the gas-phase dissociative ionization e⁻ + GeEtCl3 → GeEtCl2 + Cl⁺ + 2 e⁻
functional: CCSD(T)//ωB97X-D3(BJ)
remark: not checked against measurements
thermochemical threshold Eth(0 K): 16.96 eV

dissociative electron attachment to gas-phase (SiCl3)2O forming SiCl3⁻ and SiCl3O, parent molecule: hexachlorodisiloxane
functional: CCSD(T)//ωB97X-D3(BJ)
remark: not checked against measurements
thermochemical threshold Eth(0 K): 3.12 eV

the gas-phase dissociative electron attachment e⁻ + GeMe3(NiPr2) → GeMe2(NiPr2)⁻ + CH3
functional: ωB97M-V//ωB97X-D3(BJ)
remark: not checked against measurements
thermochemical threshold Eth(0 K): 1.88 eV

the gas-phase ion-pair formation e⁻ + GeMe2(NMe2) → GeMe2⁻ + NMe2⁺ (rearranged) + e⁻
functional: PBE0-D3(BJ)//ωB97X-D3(BJ)
remark: not checked against measurements
thermochemical threshold Eth(0 K): 7.34 eV

gas-phase dissociative electron attachment e⁻ + Ni(OH)(dmap) → Ni(dmap) + OH⁻, dmap: 1-dimethylamino-2-propoxo
functional: ωB97M-V//ωB97X-D3(BJ)
remark: not checked against measurements
thermochemical threshold Eth(0 K): 2.43 eV

the gas-phase ion-pair formation e⁻ + Fe(CO)3(OH2) → Fe(CO)2(OH2)⁻ (as loosely held pieces) + CO⁺ + e⁻
functional: CCSD(T)//ωB97X-D3(BJ)
remark: not checked against measurements; some of this molecule's thresholds have a large triples correction; spin-contaminated; a ground state's spin is unsure
thermochemical threshold Eth(0 K): 15.08 eV

gas-phase dissociative ionization e⁻ + MgCl(NEtMe) → MgCl + NEtMe⁺ (rearranged) + 2 e⁻
functional: B2GP-PLYP-D3(BJ)//ωB97X-D3(BJ)
remark: not checked against measurements
thermochemical threshold Eth(0 K): 8.08 eV

gas-phase ion-pair formation e⁻ + Ni(OH)(dmamp) → Ni(dmamp)⁺ + OH⁻ + e⁻, dmamp: 1-dimethylamino-2-methyl-2-propoxo
functional: r2SCAN-D4//ωB97X-D3(BJ)
remark: not checked against measurements
thermochemical threshold Eth(0 K): 8.81 eV

gas-phase dissociative ionization e⁻ + SiCl3(hmds) → SiCl2(hmds)⁺ (rearranged) + Cl + 2 e⁻, hmds: bis(trimethylsilyl)amido
functional: ωB97M-V//ωB97X-D3(BJ)
remark: not checked against measurements
thermochemical threshold Eth(0 K): 10.16 eV

dissociative electron attachment to gas-phase WF5(OH) producing WF5⁻ and OH
functional: CCSD(T)//ωB97X-D3(BJ)
remark: not checked against measurements
thermochemical threshold Eth(0 K): 1.73 eV

gas-phase dissociative ionization e⁻ + NiH(dmamp) → NiH + dmamp⁺ (rearranged) + 2 e⁻, dmamp: 1-dimethylamino-2-methyl-2-propoxo
functional: PBE0-D3(BJ)//ωB97X-D3(BJ)
remark: not checked against measurements
thermochemical threshold Eth(0 K): 8.38 eV

gas-phase dissociative ionization e⁻ + SbMe2Ph → SbMe2⁺ + Ph + 2 e⁻
functional: CCSD(T)//ωB97X-D3(BJ)
remark: not checked against measurements
thermochemical threshold Eth(0 K): 10.49 eV